First-principles data

HSE gives the point defect Pd_Ga in gallium(III) nitride (charge 0, spin 3/2, about C3v symmetry, nucleus: Ga with 4 N at 1.94 to 1.95 Å, 3.21 Å from the atom with the most spin, mean of 3 alike) a ⁶⁹Ga quadrupolar coupling constant CQ of 3.99 MHz, an asymmetry parameter η of 0.01, a local spin population from Voronoi analysis of 0.004 electrons, a s-projected spin magnetization within the atom's PAW sphere of -0.001 electrons, an integrated p spin density inside the atomic PAW sphere of -0.001 electrons and a d-orbital spin population in the atom's PAW sphere of 0.005 electrons.
HSE predicts that the Ca_Ga-In_Ga complex in β-gallia in C2/m, no. 12 (charge 0, spin 1/2, on the Ga site with 6 O at a mean 2.00 Å and the Ga site with 6 O at a mean 2.00 Å, about C1 symmetry, nucleus: Ga with 6 O at 1.93 to 2.06 Å, 2.06 Å from the atom with the most spin) has a ⁶⁹Ga quadrupolar coupling constant CQ of 16.3 MHz, an asymmetry parameter η of 0.89, a local spin population from Voronoi analysis of -0.005 electrons, a s-projected spin magnetization within the atom's PAW sphere of -0.003 electrons and an integrated p spin density inside the atomic PAW sphere of -0.005 electrons.